Calculated properties

r2SCAN+rVV10 predicts that Mg2Sn (111)/Si2CN4 (100) has a work of separation of 1.02 J m⁻², a shortest interatomic distance across the interface of 1.98 Å and an interfacial dipole of -1.37 eV.